First-principles data

Crystal  Symmetry  Case  Method  Remark  Result
hexagonal InNi<sub>2</sub>Y  P6<sub>3</sub>/mmc  neutral Y antisite on the In site (YIn), relative to the pure elements, supercell of 32 atoms  DFT-PBEsol  -  formation energy 0.40 eV
tetragonal NiLaN  P4<sub>2</sub>/mmc  -  DFT-PBEsol  -  formation energy -0.92 eV/atom
cubic ZrHfPbBaO<sub>6</sub>  F-43m  -  MS1  -  electron effective mass 0.37 m_e
tetragonal CuY<sub>2</sub>La(110) surface  P4/mmm  9.9 Å thick film  vdW-DF-C09  doubtful: it includes the strain energy of another functional's geometry  surface energy 1.25 J/m2
monoclinic W<sub>2</sub>Ta<sub>2</sub>C<sub>3</sub>Si(010) surface  C2/m  6.1 Å thick film  DFT-PBEsol  -  density of states within about 0.2 eV of the Fermi level 0.501 states/eV per atom
trigonal Ga<sub>4</sub>Zn<sub>7</sub>Ag  P-3m1  -  HSE03  -  density of states within about 0.4 eV of the Fermi level 0.279 states/eV per atom
tetragonal Fe<sub>3</sub>Ti<sub>2</sub>Zr  P4/mmm  -  DFT-r2SCAN  -  elastic constant C33 370.4 GPa; elastic constant C44 74.60 GPa; Poisson's ratio (Hill average) 0.282; longitudinal speed of sound in a polycrystal 6.639 km/s; transverse speed of sound in a polycrystal 3.656 km/s; elastic Debye temperature 507.0 K
orthorhombic Ag<sub>4</sub>VHf<sub>5</sub>  Cmmm  -  DFT-PBEsol  -  volume 18.5 Å³/atom